Simulation summary

LDA run on TiSn3S4Te4 (space group C2/m), phosphorus-on-sulfur substitution, 1 in every 12 substituted finished: density of states N(E) averaged over approximately E_F ± 0.4 eV = 0.417 states/eV per atom
mBEEF run on scandium antimonide (space group P6_3/mmc), (11-20) face, 4.1-Å-thick slab finished: E_vac − E_VBM = 5.89 eV
PET-OMat-S+D3(BJ) (machine-learned potential) run on ScGa3Al3N7 (space group Cm), neutral vacant nitrogen site (site 5 of 7), relative to the pure elements, supercell of 42 atoms finished: formation energy = 3.33 eV
PBEsol run on LaN2 (space group Fm-3m), (110) face, 4.1-Å-thick slab finished: density of states N(E) averaged over approximately E_F ± 0.2 eV = 0.798 states/eV per atom
MS-B86bl run on Ru2Co (space group P-3m1), (0001) face, 6.3-Å-thick slab finished: electron work function = 5.11 eV
PBEsol+DMFT run on GeBi4Te7 (space group P-3m1), ruthenium-on-germanium substitution, 1 in every 4 substituted finished: max. long-lived d moment (PM state) = 0.000 μ_B, largest instantaneous d-electron local moment = 1.231 μ_B
rev-vdW-DF2 run on GaAlSe3 (space group Cmc2_1) finished: V/N = 23.6 Å3/atom
rVV10 run on Al3B5N5P3 (space group Cm), 2D form, 1 layer thick finished: cleavage energy = 0.47 J/m2
HSE06 run on AgBiCr2O8 (space group I-4), molybdenum-on-chromium substitution (site 1 of 2), 1 in every 8 substituted (remark: doubtful: it includes the strain energy of another functional's geometry) finished: substitutional energy = -2.39 eV
r2SCAN run on LaAu2 (space group Imma) finished: V/N = 24.2 Å3/atom
r2SCAN run on MgZn4S3Te2 (space group Cm), neutral vacant tellurium site (next to 1 Mg and 3 Zn), 30-atom supercell finished: average outward breathing displacement of the defect's nearest neighbours = -0.405 angstrom, max. displacement of host atoms = 0.634 angstrom
HSE06 run on HfCo6Ga5 (space group Cmmm) finished: density of states N(E) averaged over approximately E_F ± 0.4 eV = 0.351 states/eV per atom, DOS spin polarization near E_F = -29.48 %, largest local magnetic moment (spin contribution) = 1.236 μ_B
HSE06 run on copper germanium telluride (space group Imm2), cadmium-on-copper substitution, 10% Cd-doped finished: density of states N(E) averaged over approximately E_F ± 0.4 eV = 0.110 states/eV per atom
HSE06 run on double perovskite La2CoPtO6 finished: CBM effective mass = 1.47 m_e
EAM (force field) run on PtNi4 (space group I4/m), (110) face, 4.0-Å-thick slab finished: surface energy per unit area = 2.42 J/m2
HSE06 run on CaAuBiSe3 (space group P2_1/m) finished: calculated minimum vertical band gap = 0.667 eV
MGGAC run on Ga2Se5 (space group C2/m) finished: CBM effective mass = 0.33 m_e
PET-OMat-S (machine-learned potential) run on Fe3Co4Ge2 (space group P-3m1), (0001) surface, 14.8 Å film finished: surface energy per unit area = 2.18 J/m2
vdW-DF-C09 run on V4MoPt5 (space group P4/mmm), (110) face, 5.7-Å-thick slab (remark: doubtful: it includes the strain energy of another functional's geometry) finished: surface energy per unit area = 3.32 J/m2
LDA run on Ge3Si (space group I-42d), (110) face, hydrogen-terminated film, 15.9 Å thick finished: E_vac − E_VBM = 4.08 eV
r2SCAN run on InAuSb2 (space group P3m1), (11-20) face, 6.4-Å-thick slab finished: CBM depth below vacuum = 4.67 eV
HSE06 run on KAs (space group P212121), neutral K vacancy (9-fold site), 32-atom cell, K-rich (remark: doubtful: it includes the strain energy of another functional's geometry) finished: formation energy = 1.78 eV
optB88-vdW run on RhTeCl (space group C2/m), sheet, 3 layers finished: E_vac − E_VBM = 5.34 eV
r2SCAN run on Sr2Zn3InAl4 (space group P-4m2), neutral vacant aluminum site (site 2 of 3), 30-atom supercell finished: density of states N(E) averaged over approximately E_F ± 0.4 eV = 0.353 states/eV per atom
MEAM (force field) run on MnCoFe3Ni3 (space group I4mm) finished: shear modulus (VRH average) = 64.38 GPa, VRH Young's modulus = 172.6 GPa, maximum phonon frequency at Γ (simulation cell) = 293.5 cm-1, formation energy referenced to the P4mm phases of Mn2Fe3Ni3 and Co2Fe3Ni3 = -12.49 meV/atom, isotropic Poisson ratio (VRH) = 0.341, longitudinal wave velocity of the polycrystalline aggregate = 5.682 km/s
r2SCAN+SOC run on BaZn2Bi2 (space group I4/mmm) finished: density of states N(E) averaged over approximately E_F ± 0.4 eV = 0.237 states/eV per atom
rMS-RPBEl run on Na2TiTeO6 (space group R3) (remark: doubtful: it includes the strain energy of another functional's geometry) finished: formation energy per atom = -1.84 eV/atom
PBEsol run on MgHfZn (space group P4/nmm), (100) face, 4.8-Å-thick slab finished: surface energy per unit area = 1.46 J/m2
HSE06 run on NiZn2Al6 (space group P31m), neutral nickel-on-aluminum antisite defect (4-fold site), 27-atom supercell finished: density of states N(E) averaged over approximately E_F ± 0.4 eV = 0.309 states/eV per atom
r2SCAN run on Y4Ru3In (space group P4/mmm), Ge substituting for In, 1 in 4 finished: unit cell dimension a = 4.871 angstrom, c = 7.077 angstrom, ⟨d_NN⟩ (dopant site, 14-fold coordination) = 3.231 angstrom, change in average atomic volume = -1.059 %
LDA run on Al7N2As5 (space group Cm), cadmium-on-aluminum substitution (site 4 of 4), 1 in every 14 substituted (remark: doubtful: it includes the strain energy of another functional's geometry) finished: substitutional energy = 1.58 eV
r2SCAN+D3(BJ) run on Se18S8I (space group P1), far pair (remark: doubtful) finished: defect pairing energy (negative when pairing is favourable) = -0.250 eV